Formula & Symmetry & Method & Remark & Result \\
\hline
tetragonal VZrSb & I4/mmm & PET-OMAD-S (machine-learned potential) & - & VRH shear modulus G 42.16 GPa; isotropic Young's modulus in the Voigt–Reuss–Hill (VRH) scheme 114.3 GPa; elastic tensor component C11 153.2 GPa; elastic tensor component C12 125.7 GPa; elastic tensor component C13 109.0 GPa; elastic tensor component C33 199.5 GPa \\
monoclinic Ga₄TeSeS₂ & Cm & PET-OMAD-S+D3(BJ) (machine-learned potential) & - & VRH shear modulus G 22.90 GPa; isotropic Young's modulus in the Voigt–Reuss–Hill (VRH) scheme 57.04 GPa; Voigt-Reuss-Hill Poisson ratio ν_VRH 0.245 \\
tetragonal Ni₈CoFeMn₁₀ & I4/m & PET-OMat-S (machine-learned potential) & - & VRH shear modulus G 59.04 GPa; isotropic Young's modulus in the Voigt–Reuss–Hill (VRH) scheme 157.4 GPa; highest Γ-point phonon frequency of the simulation cell 267.4 cm^-1; formation energy referenced to the P4/m phases of Mn₅FeNi₄ and Mn₅CoNi₄ 0.938 meV atom⁻¹; Voigt-Reuss-Hill Poisson ratio ν_VRH 0.333; longitudinal acoustic velocity (polycrystalline average) 5.527 km s⁻¹ \\
tetragonal PdPt₄Co & P4/mmm & EAM (force field) & - & VRH shear modulus G 66.29 GPa; isotropic Young's modulus in the Voigt–Reuss–Hill (VRH) scheme 183.4 GPa; elastic tensor component C11 381.7 GPa; elastic tensor component C12 201.5 GPa; elastic tensor component C13 230.4 GPa; elastic tensor component C33 284.1 GPa \\
orthorhombic AgW₅ & Cmmm & SevenNet-l3i5 (machine-learned potential) & - & VRH shear modulus G 80.07 GPa; isotropic Young's modulus in the Voigt–Reuss–Hill (VRH) scheme 217.4 GPa; Voigt-Reuss-Hill Poisson ratio ν_VRH 0.358; longitudinal acoustic velocity (polycrystalline average) 4.572 km s⁻¹; transverse wave speed c_T in a polycrystalline solid 2.151 km s⁻¹; θ_D from elastic constants 283.5 K \\
trigonal MoNb₂ZrN₄ & P3m1 & PET-MAD-S 1.6 (machine-learned potential) & - & VRH shear modulus G 157.5 GPa; isotropic Young's modulus in the Voigt–Reuss–Hill (VRH) scheme 389.7 GPa; elastic tensor component C11 462.0 GPa; elastic tensor component C12 173.3 GPa; elastic tensor component C13 104.8 GPa; elastic tensor component C33 532.2 GPa \\
PtCu6 & I4/mmm & MEAM (force field) & doubtful: it relaxed to a cell whose proportions differ from the given one's by over 8% & VRH shear modulus G 51.83 GPa; isotropic Young's modulus in the Voigt–Reuss–Hill (VRH) scheme 139.9 GPa; elastic tensor component C11 240.9 GPa; elastic tensor component C12 113.1 GPa; elastic tensor component C13 132.7 GPa; elastic tensor component C33 169.8 GPa \\
tetragonal MgBa₂F₆ & I4/mmm & SevenNet-0 (machine-learned potential) & - & VRH shear modulus G 29.78 GPa; isotropic Young's modulus in the Voigt–Reuss–Hill (VRH) scheme 75.82 GPa; elastic tensor component C11 108.8 GPa; elastic tensor component C12 26.30 GPa; elastic tensor component C13 37.89 GPa; elastic tensor component C33 81.07 GPa \\
Nb6WRh & I4/mmm & PET-OMAD-S (machine-learned potential) & - & VRH shear modulus G 53.17 GPa; isotropic Young's modulus in the Voigt–Reuss–Hill (VRH) scheme 145.1 GPa; elastic tensor component C11 251.1 GPa; elastic tensor component C12 155.5 GPa; elastic tensor component C13 131.5 GPa; elastic tensor component C33 267.5 GPa \\
trigonal NiCo₅Fe₆ & P3̄m1 & SevenNet-l3i5 (machine-learned potential) & - & VRH shear modulus G 73.35 GPa; isotropic Young's modulus in the Voigt–Reuss–Hill (VRH) scheme 201.3 GPa; elastic tensor component C11 399.1 GPa; elastic tensor component C12 174.9 GPa; elastic tensor component C13 172.5 GPa; elastic tensor component C33 546.6 GPa \\
tetragonal AuCu₂Y₃ & P4/mmm & PET-MAD-S 1.6 (machine-learned potential) & - & VRH shear modulus G 32.27 GPa; isotropic Young's modulus in the Voigt–Reuss–Hill (VRH) scheme 84.52 GPa; elastic tensor component C11 117.6 GPa; elastic tensor component C12 51.34 GPa; elastic tensor component C13 52.90 GPa; elastic tensor component C33 116.5 GPa \\
tetragonal CdMgCs₂Sb₂ & P4̄m2 & PET-OMat-S (machine-learned potential) & - & VRH shear modulus G 11.10 GPa; isotropic Young's modulus in the Voigt–Reuss–Hill (VRH) scheme 27.18 GPa; elastic tensor component C11 41.83 GPa; elastic tensor component C12 6.75 GPa; elastic tensor component C13 9.52 GPa; elastic tensor component C33 19.77 GPa \\
rhombohedral Ag₃K₃As₂ & R3̄m & GGA-PBEsol & - & VRH shear modulus G 12.12 GPa; isotropic Young's modulus in the Voigt–Reuss–Hill (VRH) scheme 31.59 GPa; elastic tensor component C11 46.62 GPa; elastic tensor component C12 13.67 GPa; elastic tensor component C13 17.63 GPa; elastic tensor component C33 50.53 GPa \\
Ag4CuPd5 & Amm2 & EAM (force field) & - & VRH shear modulus G 40.38 GPa; isotropic Young's modulus in the Voigt–Reuss–Hill (VRH) scheme 110.9 GPa; highest Γ-point phonon frequency of the simulation cell 202.7 cm^-1; formation energy referenced to the I4/mmm phases of Ag₂Cu₃ and Ag₂Pd₃ -1.768 meV atom⁻¹; Voigt-Reuss-Hill Poisson ratio ν_VRH 0.374; longitudinal acoustic velocity (polycrystalline average) 4.240 km s⁻¹ \\
monoclinic Bi₂Sb₂STe₅ & P2/m & rVV10 & - & VRH shear modulus G 18.84 GPa; isotropic Young's modulus in the Voigt–Reuss–Hill (VRH) scheme 47.49 GPa; Voigt-Reuss-Hill Poisson ratio ν_VRH 0.260 \\
orthorhombic Ni₄La₄Ge₂AsP & Imm2 & SevenNet-0 (machine-learned potential) & - & VRH shear modulus G 24.77 GPa; isotropic Young's modulus in the Voigt–Reuss–Hill (VRH) scheme 68.33 GPa; highest Γ-point phonon frequency of the simulation cell 263.0 cm^-1; formation energy referenced to the P6̄m2 phases of La₂Ni₂GeAs and La₂Ni₂GeP -2.123 meV atom⁻¹; Voigt-Reuss-Hill Poisson ratio ν_VRH 0.380; longitudinal acoustic velocity (polycrystalline average) 4.282 km s⁻¹ \\